Simulation summary

compound & space group & system & theory & remark & result \\
\hline
ordered Ba$_{0.5}$Sr$_{0.5}$InSnH & Pc, no. 7 & (2+2) SL & r2SCAN+D3(BJ) & doubtful: it includes the strain energy of another functional's geometry & formation energy -0.56 eV per atom \\
LaYOs$_{4}$ & F$\bar{4}$3m, no. 216 & (1+1) SL & GGA-PBEsol & - & density of states within about 0.4 eV of the Fermi level 1.116 states/eV per atom; shear modulus (Hill average) 12.50 GPa; Young's modulus (Hill average) 36.78 GPa; highest zone-centre vibration of the computed cell 203.8 cm⁻¹; Poisson's ratio (Hill average) 0.471 \\
ordered Ba$_{0.5}$Ca$_{0.5}$Se$_{0.25}$S$_{0.25}$Te$_{0.5}$ & Pm, no. 6 & (1+1) SL & sX-LDA & - & computed band gap 1.84 eV \\
Co2HfSi2 & I4/mmm & - & GGA-PBEsol & - & volume 13.0 Å³ per atom \\
ordered Sn$_{0.5}$Si$_{0.5}$O$_{2}$ & I4$_{1}$/a, no. 88 & - & DD-RSH-CAM & - & median energy of the optical transitions 13.76 eV \\
Rb$_{2}$ZrI$_{3}$Br$_{3}$ & R$\bar{3}$m, no. 166 & (2+2) SL & HSE & - & computed band gap 2.98 eV \\
Zr$_{2}$PdPtCu$_{2}$In$_{2}$ & Pmmm, no. 47 & (2+2) SL & r²SCAN & - & computed band gap 0.00 eV \\
NbMoAs$_{4}$ & P2/m, no. 10 & (1+1) SL & r²SCAN & - & formation energy -0.44 eV per atom \\
GeZrO$_{3}$ & R3m, no. 160 & - & TASK & - & computed band gap 4.62 eV \\
Zr$_{2}$Mn$_{2}$Zn$_{6}$CuHg & R3m, no. 160 & (1+1) SL & GGA-PBEsol & - & formation energy -0.09 eV per atom \\
RhPtAg & P2/m & 1 + 1 superlattice & GGA-PBEsol & - & density of states within about 0.4 eV of the Fermi level 1.208 states/eV per atom; shear modulus (Hill average) 78.42 GPa; Young's modulus (Hill average) 210.0 GPa; Poisson's ratio (Hill average) 0.339; longitudinal speed of sound in a polycrystal 4.627 km/s; transverse speed of sound in a polycrystal 2.284 km/s \\
Au2NiRhO4 & R-3m & 2 + 2 superlattice & r²SCAN & - & net magnetic moment 0.13 μB per atom \\
NiPtAu2Ag4 & Pc & 2 + 2 superlattice & GGA-PBEsol & - & density of states within about 0.4 eV of the Fermi level 0.564 states/eV per atom; spin polarisation near the Fermi level -16.46 %; largest spin moment on one atom 0.307 μB \\
ordered Cd$_{0.75}$Mg$_{0.25}$S & R3m, no. 160 & - & GGA-PBEsol & - & volume 24.2 Å³ per atom \\
Li$_{2}$AgSb & F$\bar{4}$3m, no. 216 & - & PET-MAD-S 1.6 (machine-learned potential) & - & formation energy -0.51 eV per atom \\
ordered AgBr$_{0.5}$I$_{0.5}$ & - & 2D slab, bilayer, 0° twist, I at the hollow site & HSE06@PBE & doubtful & electron affinity 4.51 eV \\